{"compound": "pristine monoclinic HfO2(-111)", "system": "ligand transfer O* + BBr3 → O-BBr2* + Br*, which hands Br to a top Hf atom (originally bonded to 6 O), 1.31 nm² cell", "method": "ωB97M-V//r²SCAN+rVV10", "remark": "not checked against measurements; a higher saddle may lie on the way; the saddle covers only part of the step", "reverse reaction barrier [eV]": 0.30}
{"compound": "Si(111), with one F on each top Si atom", "system": "etch step Cl2(g) → Cl (on a further Si) + Cl (on a further Si), with the surface's Si-Si and Si-Si parted, and Si-F formed (the first reaction of Cl2 near the Si-Si back bond of (*Si)SiF3; once the site has reacted with 2 F2), 1.15 nm² cell", "method": "rev-vdW-DF2//r²SCAN+rVV10", "remark": "r2SCAN+rVV10 missed its lab check on barriers; a ligand bridges two atoms, which the equation doesn't show; an adsorbed atom starts beneath the surface; another bond may react more easily", "E_a,rev [eV]": 1.29}
{"compound": "bare anatase TiO2(101)", "system": "reaction Ti(OiPr)4 → Ti(OiPr)3* + OiPr* (dissociative adsorption), 1.16 nm² cell", "method": "HSE06-D3(BJ)//r²SCAN+rVV10", "remark": "r2SCAN+rVV10 missed its lab check on barriers; a higher saddle may lie on the way; crowded by its periodic images; the saddle covers only a later part of the step; the saddle covers only part of the step", "E_a,rev [eV]": 0.25}
{"compound": "V_O near the SiO2/Si(001) interface, model 3", "system": "0.9 Å into the Si from interface 1, total charge 0, reaction: Si-Si + H2O → Si-OH + H-Si", "method": "RPBE", "remark": "one path at one site in one model; the bonds that change differ from those named; not checked against measurements", "E_a,rev [eV]": 1.25}
{"compound": "bare α-Al2O3(0001)", "system": "reaction SiH2(NHtBu)2 → SiH2(NHtBu)* + NHtBu* (dissociative adsorption), 1.37 nm² cell", "method": "rev-vdW-DF2//r²SCAN+rVV10", "remark": "r2SCAN+rVV10 missed its lab check on barriers; other bonds change too", "E_a,rev [eV]": 1.03}
{"compound": "threefold-coordinated Si atom with one dangling bond and three Si neighbours, near the interface between HfO2 and Si(001)", "system": "0.7 Å into the Si from interface 2, the lower (001) face of Si against HfO2, total charge 0, reaction: Si• + H2S → Si-SH + H", "method": "DFT (r2SCAN)", "remark": "one path at one site in one model; a route with other bond changes is lower; the released atom ends up bonded, not free; not checked against measurements", "E_a,rev [eV]": 0.97}
{"compound": "an O vacancy near the interface of orthorhombic Hf0.5Zr0.5O2(100) on amorphous Al2O3", "system": "0.1 Å into the orthorhombic Hf0.5Zr0.5O2 from interface 2, total charge +1, reaction: H in the O vacancy → the vacancy + H on a nearby anion", "method": "hybrid DFT (HSE06)", "remark": "one path at one site in one model; the products have a lower arrangement; not checked against measurements", "E_a,rev [eV]": 0.54}
{"compound": "hydroxylated wurtzite ZnO(0001) with 5.6×10¹⁴ cm⁻² bridging OH groups", "system": "reaction O-H* + SnBr4 → O-SnBr3* + HBr (first ligand exchange), 1.08 nm² cell", "method": "r²SCAN+rVV10", "remark": "this method missed its lab check on barriers; a higher saddle may lie on the way; the polar slab has an unscreened field; the saddle covers only a later part of the step; the saddle covers only part of the step; the saddle may be that of another motion", "reverse barrier from the adsorbed products [eV]": 0.02}
{"compound": "an N dangling bond (backed by two Si) near the interface of Si2N2O on Si(001)", "system": "3.2 Å into the amorphous Si2N2O from interface 2, total charge 0, reaction: N• + H2 → N-H + H", "method": "DFT (r2SCAN)", "remark": "one path at one site in one model; only one step of a longer route, starting from an intermediate; not checked against measurements", "E_a,rev [eV]": 0.64}
{"compound": "hydroxylated rutile SnO2(110) at terminal and bridging OH coverages of 4.7 and 4.7 per nm²", "system": "reaction O-Ga(NMe2)2* + H2O → O-Ga(NMe2)(OH)* + HNMe2 (co-reactant's ligand exchange; following O-H* + Ga(NMe2)3 → O-Ga(NMe2)2* + HNMe2; the grafted Ga is bonded to one O and one OH of the surface), 1.29 nm² cell", "method": "RPBE//r²SCAN+rVV10", "remark": "r2SCAN+rVV10 missed its lab check on barriers; a barrierless path may exist; sensitive to the slab's thickness; the reference surface relaxed to a lower form; the starting surface has a lower form; the surface rearranged as it relaxed", "reverse barrier from the adsorbed products [eV]": 0.97}
{"compound": "bare Rh(111)", "system": "etch step CCl4(g) → CCl3 (on 2 Rh) + Cl (on 3 Rh), where the CCl3 is held only through its Cl, with no bond from its C to the surface (CCl4 breaking its C-Cl bond), 0.99 nm² cell", "method": "r²SCAN+rVV10", "remark": "not checked against measurements; a far lower form of the product probably exists; r2SCAN+rVV10's magnetism here may be an artefact", "reverse reaction barrier [eV]": 0.58}
{"compound": "adsorbate-free InP(110)", "system": "etch step *InF + F2(g) → *InF-F + F (on 1 P), where F is shared with In (F2 splitting its F-F bond; once the site has reacted with 1 F2), 1.47 nm² cell", "method": "HSE06-D3(BJ)//r²SCAN+rVV10", "remark": "not checked against measurements; a barrierless path may exist; a higher saddle may lie on the way; a lower path may exist; the saddle covers only a later part of the step; the saddle covers only part of the step", "reverse reaction barrier [eV]": 0.05}
{"compound": "amorphous SiO2 slab with an areal density of 4.1 OH per nm²", "system": "etch step (*O)SiF3 + HF(g) + NH3(g) → *OH + NH3(g) + SiF4(g) (HF breaking the last Si-O back bond, with NH3 as the proton's relay; once the site has reacted with 1 HF), at a site where one Si atom starts bonded to F at 1.56, F at 1.57, F at 1.57, O at 1.59 Å, 1.45 nm² cell", "method": "rev-vdW-DF2//r²SCAN+rVV10", "remark": "r2SCAN+rVV10 missed its lab check on barriers; a barrierless path may exist; a higher saddle may lie on the way; one patch of a glass that a learned potential made; one site of one small amorphous model; the product is barely a minimum; the saddle covers only a later part of the step; the saddle covers only part of the step; the surface is metastable, as it has a lower form", "reverse barrier from the adsorbed products [eV]": 0.01}
{"compound": "Si0.75Ge0.25(110)/SiO2 interface with Si0.75Ge0.25 pseudomorphically strained to Si", "system": "Si dangling bond (backed by three Si, a centre of the Pb family) near the interface, 0.7 Å into the Si0.75Ge0.25 from interface 2, total charge 0, reaction: Si• + H2O → Si-OH + H", "method": "r²SCAN+rVV10", "remark": "one path at one site in one model; the bonds that change differ from those named; the released atom ends up bonded, not free; the products have a lower arrangement; not checked against measurements", "E_a,rev [eV]": 0.61}
{"compound": "regular Si–O bond near the m-HfO2(001)/a-SiO2 interface", "system": "0.6 Å into the amorphous SiO2 from interface 1, total charge 0, reaction: Si-O + HF → Si-F + H-O", "method": "RPBE", "remark": "one path at one site in one model; the bonds that change differ from those named; an end point may not be fully relaxed; the path dips below its end; not checked against measurements", "E_a,rev [eV]": 1.08, "total-energy change from initial to final state [eV]": 0.73}
{"compound": "bare IrO2(110)", "system": "etch step CCl4(g) → CCl3 (on 1 Ir) + Cl (on 1 Ir), where the CCl3 is held only through its Cl, with no bond from its C to the surface (CCl4 breaking its C-Cl bond), 1.20 nm² cell", "method": "r²SCAN+rVV10", "remark": "not checked against measurements; a far lower form of the product probably exists", "reverse reaction barrier [eV]": 0.06}
{"compound": "Ge(100)-(2×1):Br with one Br per dimer atom", "system": "etch step (*Ge)GeBr3 + HCl(g) → *GeH + GeBr3Cl(g) (HCl breaking the last Ge-Ge back bond; once the site has reacted with 2 Br2), 1.28 nm² cell", "method": "RPBE//r²SCAN+rVV10", "remark": "r2SCAN+rVV10 missed its lab check on barriers; a barrierless path may exist; a higher saddle may lie on the way; includes the strain of a crowded layer; may include the relief of strain in an etched pit; other bonds change too; the saddle covers only a later part of the step; the saddle covers only part of the step", "reverse barrier from the adsorbed products [eV]": 2.76}
{"compound": "H-terminated 4H-SiC(0001) (one H per surface Si atom)", "system": "etch step (*C)SiF3 + HF(g) + H2O(g) → *CH + H2O(g) + SiF4(g) (HF breaking the last Si-C back bond, with H2O as the proton's relay; once the site has reacted with 2 HF), 0.98 nm² cell", "method": "r²SCAN+rVV10", "remark": "this method missed its lab check on barriers; a barrierless path may exist; a higher saddle may lie on the way; a lower path may exist; may include the relief of strain in an etched pit; on the hexagonally stacked one of this polytype's two terraces; the saddle covers only a later part of the step; the saddle covers only part of the step", "reverse barrier from the adsorbed products [eV]": 4.29}
{"compound": "β-Si3N4(0001) with 6.0 OH and 6.0 NH per nm²", "system": "etch step (*N)2(*NH)Si(OH) + HF(g) + H2O(g) → (*N)(*NH)SiF(OH) + *NH + H2O(g) (HF breaking the Si-N back bond (to *N), with H2O as the proton's relay), 1.50 nm² cell", "method": "HSE06-D3(BJ)//r²SCAN+rVV10 with a ωB97M-V cluster correction", "remark": "r2SCAN+rVV10 missed its lab check on barriers; a higher saddle may lie on the way; the saddle covers only a later part of the step; the saddle covers only part of the step; the surface is metastable, as it has a lower form", "reverse barrier from the adsorbed products [eV]": 0.74}
{"compound": "V_O near the GeO2/Ge(001) interface", "system": "1.9 Å into the amorphous GeO2 from interface 1, total charge +1, reaction: Ge-H-Ge → Ge-Ge + H on a nearby anion", "method": "HISS", "remark": "one path at one site in one model; the products have a lower arrangement; not checked against measurements", "E_a,rev [eV]": 2.56, "total-energy change from initial to final state [eV]": -0.83}
{"compound": "bare (001) surface of monoclinic ZrO2", "system": "etch step *OH + *OH → *O + H2O(g) (H2O forming from OH and a neighbouring OH; once the site has reacted with 2 HCl), 1.07 nm² cell", "method": "HSE06-D3(BJ)//r²SCAN+rVV10", "remark": "not checked against measurements; the initial surface may have a lower form; the product is barely a minimum; the surface is metastable, as it has a lower form", "reverse barrier from the adsorbed products [eV]": 0.01}
{"compound": "H-covered AlN(0001)", "system": "reaction InCH3(g) + H* → InH(CH3)* (insertion in a surface bond) at a surface Al atom, H on three top atoms in four, 1.00 nm² cell", "method": "rev-vdW-DF2//r²SCAN+rVV10", "remark": "not checked against measurements; a lower path may exist; other bonds change too", "E_a,rev [eV]": 1.57}
{"compound": "Re(0001) with a terrace Cl coverage of 5.7 nm⁻²", "system": "etch step *ReO3 + *Cl → ReO3Cl(g) (the Re is an adatom, and takes Cl from the terrace), 1.05 nm² cell", "method": "rev-vdW-DF2//r²SCAN+rVV10", "remark": "not checked against measurements; a higher saddle may lie on the way; its electronic state is in doubt", "reverse barrier from the adsorbed products [eV]": 0.53}
{"compound": "a Ga dangling bond (backed by three N) near the interface of HfO2 on GaN(0001)", "system": "0.7 Å into the GaN from interface 1, the Ga face, (0001), of GaN against HfO2, total charge 0, reaction: Ga-H → bare Ga + H on a nearby anion", "method": "HISS", "remark": "one path at one site in one model; the products have a lower arrangement; not checked against measurements", "E_a,rev [eV]": 0.24, "total-energy change from initial to final state [eV]": 2.30}
{"compound": "Si dangling bond back-bonded to three C atoms near the SiO2/4H-SiC(1-100) interface", "system": "0.2 Å into the 4H-SiC from interface 1, total charge 0, reaction: Si• + HF → Si-F + H", "method": "LC-ωPBE", "remark": "one path at one site in one model; the released atom ends up bonded, not free; a higher saddle may be missing; the products have a lower arrangement; not checked against measurements", "E_a,rev [eV]": 0.82}
{"compound": "a Ge dangling bond (backed by three Ge) near the interface of HfO2 on Ge(001)", "system": "0.7 Å into the Ge from interface 2, the lower (001) face of Ge against HfO2, total charge 0, reaction: Ge-H + H′2 → Ge-H′ + HH′", "method": "RPBE", "remark": "one path at one site in one model; an end point may not be fully relaxed; more than one step, with one saddle converged; not checked against measurements", "E_a,rev [eV]": 1.10}
{"compound": "Al0.25Ga0.75N(0001)-(2×2):H with N adatoms", "system": "reaction Mg(C5H5)2(g) + H* → MgC5H5* + C5H6(g) (exchange with a surface group; the molecule's C atom bonds to the surface group's H atom, and the rest of the molecule stays on the surface) at a surface N adatom, 1.04 nm² cell", "method": "rev-vdW-DF2//r²SCAN+rVV10", "remark": "not checked against measurements; a higher saddle may lie on the way; one random arrangement of the alloy; the saddle covers only a later part of the step; the saddle covers only part of the step", "reverse barrier from the adsorbed products [eV]": 0.55}
{"compound": "Ga DB (As_2O back-bonded) near Al2O3/GaAs(001) with Ga termination", "system": "0.8 Å into the GaAs from interface 1, the upper cation-terminated (001) face of GaAs against Al2O3, total charge 0, reaction: among the atoms of Ga-H + H′2, a step that breaks Al-H and H-H and forms Ga-H and H-H", "method": "hybrid DFT (HSE06)", "remark": "one path at one site in one model; a more direct path may be much lower; a doubtful saddle; no saddle lies above both ends; not checked against measurements", "E_a,rev [eV]": 0.95}
{"compound": "hydroxylated SrO-ended tetragonal SrTiO3(001) slab, 3.3 nm⁻² OH bridging two Sr plus 3.3 nm⁻² lattice OH", "system": "etch step *Ti + *OH + HF(g) + NH3(g) → *Ti-F + H2O(g) + NH3(g) (HF turning OH into H2O, with NH3 as the proton's relay, with its F going to Ti), 1.21 nm² cell", "method": "r²SCAN+rVV10", "remark": "not checked against measurements; a higher saddle may lie on the way; the saddle covers only a later part of the step; the saddle covers only part of the step; the surface is metastable, as it has a lower form", "reverse barrier from the adsorbed products [eV]": 0.11}
{"compound": "bare ZrN(100)", "system": "etch step *Zr + *NH2 + HCl(g) → *Zr-Cl + NH3(g) (HCl turning NH2 into NH3; once the site has reacted with 2 HCl), 1.36 nm² cell", "method": "RPBE//r²SCAN+rVV10", "remark": "not checked against measurements; a barrierless path may exist; a higher saddle may lie on the way; the saddle covers only a later part of the step; the saddle covers only part of the step", "reverse barrier from the adsorbed products [eV]": 1.93}
{"compound": "an O vacancy near the interface of amorphous SiO2 on β-Ga2O3(-201)", "system": "5.1 Å into the amorphous SiO2 from interface 1, total charge 0, reaction: Si-Si + H2 → Si-H + H-Si", "method": "DFT (r2SCAN)", "remark": "one path at one site in one model; not checked against measurements", "E_a,rev [eV]": 2.55}
{"compound": "adsorbate-free GaSb(110)", "system": "etch step *Ga + *SbH2 + HCl(g) → *Ga-Cl + SbH3(g) (HCl turning SbH2 into SbH3; once the site has reacted with 2 HCl), 1.58 nm² cell", "method": "r²SCAN+rVV10", "remark": "not checked against measurements; a higher saddle may lie on the way; the saddle covers only a later part of the step; the saddle covers only part of the step", "reverse barrier from the adsorbed products [eV]": 0.16}